Compound  Method  Remark  ΔE‡ for downward passage through the sheet, relative to the landing site on the upper face [eV]  E_a for penetration of the sheet from below, from the landing site [eV]
one strontium atom on an unsupported 1T-phase SnS2 monolayer with one sulfur vacancy on the upper side  HSE06+rVV10 on r2SCAN+rVV10 geometries  not checked against measurements; a trap on the path costs more to leave; the highest hop lies on one face, not in the crossing  1.16  1.51